First-principles data

We ran rev-vdW-DF2 on Zr_W in free-standing monolayer 2H-WS2 (remark: a lower bound, as the guest's own compounds aren't counted; not checked against measurements) and found that its defect formation energy in the neutral charge state, W-rich limit, hcp Zr reference is -0.43 eV and its defect formation energy in the neutral charge state, S-rich limit, hcp Zr reference is -2.92 eV. When single Bi adatom on a freestanding 1T-HfSe2 monolayer is calculated with r2SCAN+rVV10 (remark: not checked against measurements), the neutral-state formation energy with the Bi chemical potential set to elemental solid Bi is 2.19 eV. When an adatom of Cl on free-standing monolayer SnSe (puckered) is calculated with HSE (remark: not checked against measurements), the uncharged-defect formation energy (μ from Cl2 gas) is -0.76 eV. When Re on Mo's site beside a vacancy of Se in free-standing monolayer 2H-MoSe2 is calculated with r2SCAN+rVV10 (remark: a lower bound, as the guest's own compounds aren't counted; not checked against measurements), the defect formation energy in the neutral charge state, Mo-rich limit, hcp Re reference is 2.98 eV and the defect formation energy in the neutral charge state, Se-rich limit, hcp Re reference is 1.95 eV. We ran r2SCAN+rVV10 on the S adatom on freestanding monolayer 2H-MoS2 under 2% biaxial tensile strain (remark: not checked against measurements) and found that its formation enthalpy of the neutral defect relative to α-S is 1.01 eV, its formation energy of the neutral defect under Mo-rich conditions is 2.38 eV and its formation energy of the neutral defect under S-rich conditions is 1.01 eV. We ran r2SCAN+rVV10 on Re_Mo+V_Te defect complex in free-standing 2H-MoTe2 single layer (remark: a lower bound, as the guest's own compounds aren't counted; not checked against measurements) and found that its defect formation energy in the neutral charge state, Mo-rich limit, hcp Re reference is 3.29 eV and its defect formation energy in the neutral charge state, Te-rich limit, hcp Re reference is 2.96 eV. When Br_S in free-standing monolayer 1T-PtS2 is calculated with rev-vdW-DF2 (remark: not checked against measurements), the formation enthalpy of the neutral defect relative to solid Br and α-S is 0.98 eV. We ran rev-vdW-DF2 on bromine atom replacing selenium in a free-standing InSe monolayer (remark: depends on the cell's size; not checked against measurements) and found that its q = 0 formation energy w.r.t. solid Br and solid Se is 0.57 eV. We ran HSE on Ti_W in free-standing monolayer 2H-WSe2 (remark: not checked against measurements) and found that its zero-charge defect formation energy, elemental metal reservoirs hcp Ti and bcc W is -0.68 eV. We ran r2SCAN+rVV10 on H on S's site in free-standing monolayer 1T-HfS2 (remark: depends on the cell's size; a lower bound, as the guest's own compounds aren't counted; not checked against measurements) and found that its E^f(q = 0) at the Hf-rich limit, H chemical potential set by gaseous H2 is 0.16 eV and its E^f(q = 0) at the S-rich limit, H chemical potential set by gaseous H2 is 2.77 eV. We ran r2SCAN+rVV10 on Re on Pt's site in free-standing monolayer 1T-PtSe2 (remark: not checked against measurements) and found that its formation energy when neutral (from hcp Re and fcc Pt) is 1.35 eV. When C_S in free-standing monolayer 1T-ZrS2 is calculated with r2SCAN+rVV10 (remark: the same atoms are lower as another defect; a lower bound, as the guest's own compounds aren't counted; not checked against measurements), the E_f (q = 0), Zr-rich, μ_C from graphite is 2.56 eV and the E_f (q = 0), S-rich, μ_C from graphite is 5.15 eV. We ran rev-vdW-DF2 on an extra Au atom on the Se side of free-standing Janus monolayer WSSe in the 2H phase (remark: its spin or shape changed in this method; not checked against measurements) and found that its defect formation energy in the neutral charge state, with the Au chemical potential set by fcc Au is 2.53 eV. We ran HSE on a neighbouring pair of Se vacancies in one Se sublayer of free-standing monolayer 1T-ZrSe2 (remark: depends on the cell's size; not checked against measurements) and found that its neutral-state formation energy with the Se chemical potential set to elemental solid Se is 6.00 eV, its formation energy of the neutral defect under Zr-rich conditions is 1.30 eV and its formation energy of the neutral defect under Se-rich conditions is 6.00 eV. We ran HSE on O adatom on a freestanding WSi2N4 monolayer (remark: not checked against measurements) and found that its uncharged-defect formation energy (μ from O2 gas) is 1.10 eV. We ran HSE on carbon atom replacing oxygen in a free-standing SnO monolayer (remark: not checked against measurements) and found that its formation energy when neutral (from graphite and O2 gas) is 6.86 eV. When As on B's site in free-standing monolayer h-BN is calculated with r2SCAN+rVV10 (remark: depends on the cell's size; not checked against measurements), the formation enthalpy of the neutral defect relative to solid As and α-B is 4.05 eV. We ran rev-vdW-DF2 on an adatom of Au on free-standing monolayer 2H-WTe2 (remark: not checked against measurements) and found that its defect formation energy in the neutral charge state, with the Au chemical potential set by fcc Au is 2.17 eV. When In on Sn's site in free-standing monolayer SnS (puckered) is calculated with r2SCAN+rVV10 (remark: a lower bound, as the guest's own compounds aren't counted; not checked against measurements), the E_f(q = 0), Sn-rich, μ_In = μ(solid In) is 0.39 eV and the E_f(q = 0), S-rich, μ_In = μ(solid In) is -0.38 eV. When O_S in free-standing monolayer penta-PdS2 is calculated with HSE (remark: a hybrid suits the metal reservoir poorly; not checked against measurements), the charge-neutral formation energy with respect to O2 gas and α-sulfur is 0.05 eV. We ran r2SCAN+rVV10 on interstitial Cl inside the layer in free-standing monolayer BiOCl (remark: the same atoms are lower as another defect; not checked against measurements) and found that its uncharged-defect formation energy (μ from Cl2 gas) is 4.84 eV. When hafnium atom replacing titanium in a free-standing TiS3 monolayer is calculated with HSE (remark: a lower bound, as the guest's own compounds aren't counted; not checked against measurements), the defect formation energy in the neutral charge state, Ti-rich limit, hcp Hf reference is -0.82 eV and the defect formation energy in the neutral charge state, S-rich limit, hcp Hf reference is -5.30 eV. When F adatom on a freestanding GaS monolayer is calculated with HSE (remark: the same atoms are lower as another defect; not checked against measurements), the uncharged-defect formation energy (μ from F2 gas) is -1.48 eV. We ran r2SCAN+rVV10 on antimony atom replacing gallium in a free-standing GaSe monolayer (remark: not checked against measurements) and found that its q = 0 formation energy w.r.t. solid Sb and solid Ga is 2.56 eV.